First-principles data

When the reaction GeCl3* + H* → GeCl2* + HCl(g) (elimination from an adsorbed fragment; the group's Cl leaves with the other site's H) at two bonded surface atoms (Ge-GeCl3 and Ge-H) on otherwise hydrogen-terminated Ge(110) surface (lateral cell area of 1.36 nm²) is calculated with r2SCAN+rVV10 (remark: not checked against measurements), the activation barrier is 1.90 eV, the reverse barrier (from the adsorbed products) is 0.02 eV and the overall barrier (largest rise from any state to a later one, desorption included) is 2.16 eV. When the etch step (*O)2Si(OH)2 + H2O(g) → (*O)Si(OH)3 + *OH (H2O breaking the Si-O back bond; once the site has reacted with 1 H2O) on α-cristobalite SiO₂(101) with 4.9 NH₂ per nm² (1.63 nm² slab model) is calculated with r2SCAN+rVV10 (remark: this method missed its lab check on barriers; the surface is metastable, as it has a lower form), the activation barrier (from the adsorbed state) is 1.52 eV, the transition-state energy (relative to the separated reactants) is 0.96 eV and the reverse barrier is 0.91 eV. When the etch step (*N)3SiF + HCl(g) → (*N)2SiClF + *NH (HCl breaking the Si-N back bond) on a-Si₃N₄ surface model with 4.3 NH₂ sites and 4.3 NH sites per nm² (Si site with initial bond lengths Si-F 1.61 Å and Si-N 1.74, 1.74, 1.75 Å, breaking the 1.74 Å bond, 1.16 nm² cell) is calculated with RPBE//r2SCAN+rVV10 (remark: r2SCAN+rVV10 missed its lab check on barriers; a higher saddle may lie on the way; a proton is already shared or passed in the adsorbed state; its edge-sharing tetrahedra may be unusually reactive; one patch of a glass that a learned potential made; one site of one small amorphous model; the saddle covers only a later part of the step; the surface is metastable, as it has a lower form), the activation barrier (from the adsorbed state) is 2.35 eV. When the etch step (*Si)(*SiH)2SiI + I(g) → (*SiH)2SiI2 + *Si• (I• breaking the Si-Si back bond) on Si(110), with one H on each top Si atom (1.25 nm² cell) is calculated with r2SCAN+rVV10 (remark: this method missed its lab check on barriers; semilocal DFT tends to lower or remove radicals' barriers), the activation barrier (from the adsorbed state) is 0.75 eV and the reverse barrier is 0.59 eV. When the reaction O-H* + Al(OMe)3 → O-Al(OMe)2* + MeOH (first ligand exchange) on hydroxylated α-Al2O3(0001), with 15.3 bridging OH per nm² (1.37 nm² cell) is calculated with HSE06-D3(BJ)//r2SCAN+rVV10 (remark: r2SCAN+rVV10 missed its lab check on barriers), the activation barrier (from the adsorbed state) is 0.37 eV, the transition-state energy (relative to the separated reactants) is -2.38 eV and the reverse barrier (from the adsorbed products) is 0.29 eV.